Task: estimate the DFT-HSE06 result for cubic potassium tantalum oxide.
Answer: bulk modulus 214 GPa
When it is measured, the bulk modulus is 230 GPa.

Task: estimate the DFT-HSE06 result for the (001) surface of NaCuF3 [Pnma] (8.1 Å film) (remark: doubtful: two programs disagree under PBEsol).
Answer: maximum atom-resolved spin moment 0.833 Bohr magnetons

Q: What does DFT-r2SCAN give for Fe3Mn5 [Cmmm, no. 65] (remark: doubtful: the cell may not be fully relaxed)?
A: The a-axis length is 7.173 angstrom, the lattice parameter b is 7.479 angstrom and the unit-cell edge length c is 3.589 angstrom.

Q: What does DFT-r2SCAN give for the (010) surface of LaYPd2In4 [Amm2] (4.6 Å film) (remark: doubtful)?
A: The near-Fermi-level density of states (DOS, window half-width ≈ 0.2 eV) is 0.476 states/eV per atom.

Q: What does DFT-PBEsol give for the neutral V_Ta defect (next to 8 Ru, 4 Ta and 2 Ti) in Ru6NbTa2Ti3 [P4mm, no. 99] (cell size N_atoms = 24)?
A: The near-Fermi-level density of states (DOS, window half-width ≈ 0.4 eV) is 0.434 states/eV per atom.

Task: estimate the BEEF-vdW result for the neutral V_Sr defect in BeSrAsH [P4/nmm, no. 129] (32-atom simulation cell, with respect to the elemental phases) (remark: doubtful: it includes the strain energy of another functional's geometry).
Answer: energy of formation 4.78 eV

Q: What does EAM (force field) give for Mo2W3Ta2 [R-3m, no. 166]?
A: The C44 is 112.5 GPa, the Poisson's ratio (Hill) is 0.303, the speed of sound (longitudinal, polycrystalline) is 5.070 km s⁻¹, the isotropic aggregate VS is 2.697 km s⁻¹ and the elastic-constant Debye temperature TD is 353.5 K.

Task: estimate the r2SCAN+SOC result for SnLaSe(100) [I4/mmm, no. 139] (d_slab = 6.3 Å).
Answer: electron work function 3.92 eV

Task: estimate the PET-OMat-S (machine-learned potential) result for SnGe3S2Se2 [R3m, no. 160].
Answer: ΔEf -0.27 eV per atom

Q: What does PET-OMat-S (machine-learned potential) give for S substituting for Te (4-fold site) in Sc3Te4 [Pbam] (1 in 16)?
A: The substitutional energy is -0.92 eV.

Q: What does DFT-r2SCAN give for PdTiSi [P-62m, no. 189]?
A: The near-Fermi-level density of states (DOS, window half-width ≈ 0.4 eV) is 0.572 states/eV per atom.

Q: What does DFT-r2SCAN give for the neutral C_i defect in CrMoW2N4 [P-6m2, no. 187] (cell size N_atoms = 32)?
A: The maximum host-atom displacement is 0.782 angstrom.

Task: estimate the DFT-HSE06 result for the (110) surface of Ir4RhAl5 [P4/mmm] (6.3 Å film) (remark: doubtful).
Answer: electron work function 5.01 eV

Task: estimate the MACE-MPA-0 (machine-learned potential) result for Cd2Re3Mn3Ge4 [Cmmm, no. 65] (remark: doubtful: the cell and its end members may not have kept one structure).
Answer: energy relative to the composition-weighted average of Mn3CdGe2 and Re3CdGe2 in their P6/mmm forms -28.95 meV per atom

Q: What does DFT-r2SCAN give for Mo substituting for Sr in tetragonal SrTiO3 [I4/mcm] (1 in 8)?
A: The a-axis length is 5.497 angstrom, the unit-cell edge length c is 7.791 angstrom, the average bond length at the dopant site (12 nearest neighbors) is 2.690 angstrom and the relative change in mean atomic volume is -1.230 %.

Task: estimate the MGGAC result for RhIrTi4 [P4/mmm, no. 123].
Answer: near-Fermi-level density of states (DOS, window half-width ≈ 0.2 eV) 0.370 states/eV per atom

Q: What does DFT-r2SCAN give for the neutral Ga_In defect (site 1 of 4) in Ga2In4N5As [P1, no. 1] (24-atom simulation cell, with respect to the elemental phases)?
A: The energy of formation is -0.78 eV.

Q: What does HISS give for ScIn2AlN4 [Amm2]?
A: The calculated maximum bandgap in the neighbourhood of the Fermi energy is 3.168 eV and the calculated HOMO-LUMO gap is 3.168 eV.

Task: estimate the MS-B86bl result for the (110) surface of Co5Pd [P4/mmm] (7.2 Å film).
Answer: electron work function 4.34 eV

Q: What does DFT-r2SCAN give for MgCs2Cl4 [I4/mmm, no. 139]?
A: The ΔEf is -2.28 eV per atom.

Task: estimate the DFT-r2SCAN result for Ti2Ge(001) [I4/mmm, no. 139] (d_slab = 7.1 Å).
Answer: near-Fermi-level density of states (DOS, window half-width ≈ 0.2 eV) 1.349 states/eV per atom

Q: What does DFT-HSE06 give for rhombohedral AlBiO3 [R3c, no. 161]?
A: The calculated maximum bandgap in the neighbourhood of the Fermi energy is 4.151 eV and the calculated HOMO-LUMO gap is 4.151 eV.

Task: estimate the DFT-HSE06 result for Ba4Pd4Li3AgZn4 [R3m].
Answer: near-Fermi-level density of states (DOS, window half-width ≈ 0.4 eV) 0.440 states/eV per atom and energy relative to the composition-weighted average of BaPdAgZn and BaPdLiZn in their R3m forms -5.077 meV per atom

Task: estimate the DFT-HSE06 result for ZnCaSbH(11-20) [R-3m, no. 166] (d_slab = 8.6 Å).
Answer: E_surf 0.48 J/m2

Q: What does rSCAN give for YSc4AlN6 [Pmmm]?
A: The calculated maximum bandgap in the neighbourhood of the Fermi energy is 0.555 eV and the calculated HOMO-LUMO gap is 0.555 eV.

Q: What does DFT-r2SCAN give for Ru10CuRh5Pt4 [Pm] (close pair)?
A: The d_min(Cu–Cu) is 2.716 angstrom.

Q: What does TASK give for wurtzite magnesium sulphide(11-20) [P63mc, no. 186] (d_slab = 10.1 Å)?
A: The conduction band minimum below the vacuum level is 0.98 eV.

Q: What does DFT-r2SCAN give for the neutral V_Pt defect in a sheet of Pt2MnSe6 (cell size N_atoms = 27) (remark: doubtful)?
A: The conduction band minimum below the vacuum level is 4.92 eV.

Task: estimate the r2SCAN+rVV10 result for the Se_N defect in 3R β-CuCNS [R3m, no. 160] (1 in every 13 substituted).
Answer: net spin magnetic moment per cell 1 Bohr magnetons and maximum atom-resolved spin moment 0.371 Bohr magnetons

Q: What does DFT-HSE06 give for the neutral In_Ga defect (site 1 of 4) in Al3Ga4InN8 [P3m1, no. 156] (48-atom simulation cell, with respect to the elemental phases) (remark: doubtful: it includes the strain energy of another functional's geometry)?
A: The energy of formation is 1.62 eV.

Q: What does MACE-MPA-0 (machine-learned potential) give for Zn5Sc2Lu4Si [Cm, no. 8]?
A: The cell volume per atom is 20.1 Å^3/atom.

Q: What does HISS give for the (010) facet of strontium tungsten oxide (SrWO4) [P2/c, no. 13] (d_slab = 11.6 Å)?
A: The calculated minimum direct band gap is 6.175 eV.